TiMo3Ga2C2 (space group P3m1), (11-20) surface, 7.6 Å film by GGA-PBEsol => surface energy γ 2.62 J/m²
BaMn3As3 (space group P63/m), (0001) surface, 10.2 Å film by MACE-MPA-0 (machine-learned potential) => surface energy γ 0.89 J/m²
(101)-oriented tetragonal La5YAg4 surface (space group #123), d_slab = 11.0 Å by HISS (remark: doubtful: it includes the strain energy of another functional's geometry) => surface energy γ 0.98 J/m²
(110)-oriented cubic ytterbium hexaboride surface (space group #221), d_slab = 5.8 Å by r²SCAN => surface energy γ 3.21 J/m²
theta-TaN (space group P-6m2), (11-20) surface, 8.8 Å film by DFT-LDA (remark: doubtful: it includes the strain energy of another functional's geometry) => surface energy γ 3.60 J/m²
(11-20)-oriented hexagonal CaCuSb surface (space group #194), d_slab = 8.8 Å by GGA-PBEsol => surface energy γ 0.98 J/m²
(001)-oriented D011 nickel trialuminide surface, d_slab = 12.0 Å by r²SCAN => surface energy γ 1.43 J/m²
(10-10)-oriented trigonal ordered ZrNi2In0.5Ga0.5 surface (space group #164), d_slab = 10.8 Å by PET-OMat-S (machine-learned potential) => surface energy γ 1.98 J/m²
(001)-oriented orthorhombic VW surface (space group #74), d_slab = 8.7 Å by GGA-PBEsol => surface energy γ 3.20 J/m²
(001)-oriented monoclinic In2S2Se surface (space group #15), d_slab = 6.0 Å by GGA-PBEsol => surface energy γ 0.29 J/m²
(100)-oriented tetragonal RaMnSbF surface (space group #129), d_slab = 4.5 Å by r²SCAN (remark: not the ground state; doubtful: it includes the strain energy of another functional's geometry) => surface energy γ 0.60 J/m²
(100)-oriented tetragonal ordered In0.2Al0.8P surface (space group #82), d_slab = 17.5 Å by HSE => surface energy γ 1.67 J/m²
(11-20)-oriented rhombohedral ordered Ca2AgIn0.5Ga0.5 surface (space group #166), d_slab = 10.4 Å by r2SCAN+SOC (remark: doubtful: it includes the strain energy of another functional's geometry) => surface energy γ 0.68 J/m²
(100)-oriented tetragonal MnPd2Ga surface (space group #139), d_slab = 5.9 Å by MACE-MPA-0 (machine-learned potential) => surface energy γ 1.28 J/m²
(11-20)-oriented hexagonal ZnMoN2 surface (space group #194), d_slab = 7.2 Å by HSE (remark: doubtful: it includes the strain energy of another functional's geometry) => surface energy γ 2.71 J/m²
(010)-oriented orthorhombic ordered In0.4Ga0.6As0.4Sb0.6 surface (space group #44), d_slab = 8.6 Å by vdW-DF-cx (remark: doubtful: it includes the strain energy of another functional's geometry) => surface energy γ 0.59 J/m²
(11-20)-oriented trigonal Nb10Ge7 surface (space group #162), d_slab = 7.8 Å by r²SCAN => surface energy γ 2.18 J/m²
(100)-oriented tetragonal Sr2Ca2Bi2S surface (space group #139), d_slab = 10.3 Å by r²SCAN => surface energy γ 0.56 J/m²
(110)-oriented tetragonal Hf3RuPd2 surface (space group #123), d_slab = 4.5 Å by GGA-PBEsol => surface energy γ 1.74 J/m²
(10-10)-oriented trigonal Y3AsS2 surface (space group #164), d_slab = 3.4 Å by HSE (remark: doubtful: it includes the strain energy of another functional's geometry) => surface energy γ 1.15 J/m²
(110)-oriented tetragonal Nb4Ru5Zn surface (space group #123), d_slab = 8.9 Å by r²SCAN => surface energy γ 2.06 J/m²
(10-10)-oriented rhombohedral GaBiTe2 surface (space group #166), d_slab = 5.1 Å by DFT-LDA (remark: doubtful: it includes the strain energy of another functional's geometry) => surface energy γ 0.44 J/m²
La6PSb5 (space group C2/m), (010) surface, 20.3 Å film by HSEsol (remark: doubtful: it includes the strain energy of another functional's geometry) => surface energy γ 1.04 J/m²
K2GeF6 (space group Fm-3m), (110) surface, 11.6 Å film by GGA-PBEsol => surface energy γ 0.15 J/m²